DFT results

According to r²SCAN, Li4MnPd5 (P4/mmm) (remark: not the ground state) has a second-order elastic constant C33 of 126.3 GPa, a second-order elastic constant C44 of 50.05 GPa, a Hill-averaged Poisson ratio of 0.315, a polycrystalline longitudinal sound velocity of 4.299 km s⁻¹, a transverse sound velocity vt of the polycrystalline aggregate of 2.232 km s⁻¹ and a Debye temperature from elastic constants of 313.1 K.

At the rVV10 level, CaH2S2 (P-3m1) shows a second-order elastic constant C33 of 26.53 GPa, a second-order elastic constant C44 of 10.87 GPa and a Hill-averaged Poisson ratio of 0.291.

According to r²SCAN, AgCu2BiSe4 (I-42m) has a second-order elastic constant C33 of 73.67 GPa, a second-order elastic constant C44 of 15.93 GPa, a Hill-averaged Poisson ratio of 0.394, a polycrystalline longitudinal sound velocity of 3.483 km s⁻¹, a transverse sound velocity vt of the polycrystalline aggregate of 1.459 km s⁻¹ and a Debye temperature from elastic constants of 168.1 K.

According to HSE06, SrLa2HfO6 (R-3) has a second-order elastic constant C33 of 153.8 GPa, a second-order elastic constant C44 of 46.20 GPa, a Hill-averaged Poisson ratio of 0.268, a polycrystalline longitudinal sound velocity of 5.105 km s⁻¹, a transverse sound velocity vt of the polycrystalline aggregate of 2.876 km s⁻¹ and a Debye temperature from elastic constants of 379.4 K.